crystal  space group  case  method  result
TaNbW₄Mo₂  P4̄m2  Zr_W defect (site 1 of 3), with 12.5% zirconium  r2SCAN  lattice constant a 4.544 Å; lattice constant c 6.417 Å; mean distance from the doped site to its 8 nearest neighbours 2.823 Å; change in volume per atom 1.981 %
TiAu2Cu  P4/mmm  -  r2SCAN  lattice constant a 3.030 Å; lattice constant c 6.841 Å; density 13.36 g/cm³; mean distance to the nearest neighbour 2.709 Å; shortest distance between two atoms 2.676 Å
HfZrNb₂N₄  P1̄  -  r2SCAN  lattice constant a 3.178 Å; lattice constant b 5.492 Å; lattice constant c 5.494 Å
BaSrCa₂Pt  P4/mmm  -  r2SCAN  lattice constant a 5.790 Å; lattice constant c 6.023 Å
CsRbTeSe  P3m1  -  r2SCAN  lattice constant a 5.760 Å; lattice constant c 6.484 Å
CsNaZnS2  C2/c  -  HSE06  lattice constant a 7.852 Å; lattice constant b 12.22 Å; lattice constant c 6.447 Å; density 3.549 g/cm³; mean distance to the nearest neighbour 2.678 Å; β of the conventional cell 120.3 °
orthorhombic zinc silicon nitride  -  As_N defect (site 2 of 2), 1/16 substitution  r2SCAN  lattice constant a 5.364 Å; lattice constant b 6.354 Å; lattice constant c 5.085 Å; mean distance from the doped site to its 2 nearest neighbours 2.190 Å; change in volume per atom 5.414 %
Rh₂Pt₇  P3̄1m  Co_Pt defect (next to 6 Pt and 6 Rh), 1/21 substitution  r2SCAN  lattice constant a 4.781 Å; lattice constant c 6.779 Å; mean distance from the doped site to its 12 nearest neighbours 2.707 Å; change in volume per atom -0.280 %
HfZr₄Se₁₀  C2/m  -  HSE06+D3  lattice constant a 14.22 Å; lattice constant b 3.770 Å; lattice constant c 14.48 Å; density 5.705 g/cm³; mean distance to the nearest neighbour 2.675 Å; β of the conventional cell 91.50 °
δ′-dititanium nitride  -  Nb_Ti defect, with 12.5% niobium  r2SCAN  lattice constant a 4.154 Å; lattice constant c 8.845 Å; mean distance from the doped site to its 3 nearest neighbours 2.150 Å; change in volume per atom 1.122 %
La₈Ge₃Se₅  R3̄m  -  r2SCAN  lattice constant a 8.765 Å; lattice constant c 21.43 Å
Sr₂SnO₄ (distrontium stannate)  P4₂/ncm  Na_Sn defect, 1/4 substitution  r2SCAN  lattice constant a 5.831 Å; lattice constant c 12.54 Å; mean distance from the doped site to its 6 nearest neighbours 2.211 Å; change in volume per atom 2.307 %
CsKMgPb  P2₁/m  Rb_Cs defect, with 12.5% rubidium  HSE06  lattice constant a 7.190 Å; lattice constant b 6.700 Å; lattice constant c 7.689 Å; mean distance from the doped site to its 15 nearest neighbours 4.287 Å; change in volume per atom -0.483 %
SrCaAgBi  F4̄3m  Pd_Ag defect, 1/8 substitution  r2SCAN  lattice constant a 7.804 Å; mean distance from the doped site to its 8 nearest neighbours 3.285 Å; change in volume per atom -1.450 %
wurtzite InAs  P63mc  Ca substituting for In, 1 in 18  r2SCAN  lattice constant a 4.328 Å; lattice constant c 7.112 Å; mean distance from the doped site to its 4 nearest neighbours 2.807 Å; change in volume per atom 1.278 %
K₃Ag₃Os₃I₂Cl₁₆  P1  far configuration  PBEsol  lattice constant a 9.288 Å; lattice constant b 9.308 Å; lattice constant c 9.807 Å; shortest distance between the two I atoms 4.527 Å
Zn₂SnSe₄  I4̄2m  Ti_Sn defect, 1/5 substitution  r2SCAN  lattice constant a 5.675 Å; lattice constant c 11.15 Å; mean distance from the doped site to its 4 nearest neighbours 2.406 Å; change in volume per atom -0.693 %
Ag₄SnSe₅  I4/m  -  r2SCAN  lattice constant a 8.887 Å; lattice constant c 5.519 Å
C40 moly disilicide  -  Re_Si defect, 1/18 substitution  r2SCAN  lattice constant a 4.630 Å; lattice constant c 6.553 Å; mean distance from the doped site to its 10 nearest neighbours 2.633 Å; change in volume per atom 1.665 %
Pd₆Ag₅Sn  P2/m  -  r2SCAN  lattice constant a 4.685 Å; lattice constant b 6.025 Å; lattice constant c 7.004 Å
VCo₃Si₅  I4̄m2  Pd_Co defect (next to 8 Si), 1/12 substitution  r2SCAN  lattice constant a 3.782 Å; lattice constant c 16.33 Å; mean distance from the doped site to its 8 nearest neighbours 2.475 Å; change in volume per atom 1.791 %
MgCuO₂  Cmme  -  r2SCAN  lattice constant a 6.026 Å; lattice constant b 8.224 Å; lattice constant c 3.023 Å
CoNiAgCu  Pmm2  -  r2SCAN  lattice constant a 2.604 Å; lattice constant b 4.375 Å; lattice constant c 4.454 Å
ScCuGe  P31m  Al substituting for Ge (next to 3 Cu and 6 Sc), 1 in 9  r2SCAN  lattice constant a 6.508 Å; lattice constant c 3.975 Å; mean distance from the doped site to its 9 nearest neighbours 2.696 Å; change in volume per atom 0.618 %